According to r²SCAN+rVV10, single Co atom on Se-deficient freestanding monolayer 1T-HfSe2, one Se atom removed from the top surface (adatom binding site reached from the lower side) has a Bader charge of Co of -0.32 e, a shortest Co-Se distance of 2.31 Å and a shortest Co-Hf distance of 2.57 Å. At the r²SCAN on r²SCAN+rVV10 geometries level, a surface Co atom (bonded to 7 Si, and to C of the adsorbate; 0.2 Å below the adsorbate-free surface's top heavy atom; one of 2 alike) beside reacted Co2(CO)8 (split into 2 × C4CoO4 (on Co and Si)) on bare CoSi2(111), ending in a Si-Co-Si trilayer (coverage 0.91 per nm²) (remark: other products may be lower) shows a Bader charge of Co (ground state) of -0.58 e, a Bader charge of Co (with the core hole, counting its charge) of -0.40 e and a range of the initial-state Co 2p3/2 shifts over the like atoms (highest less lowest) of 0.15 eV.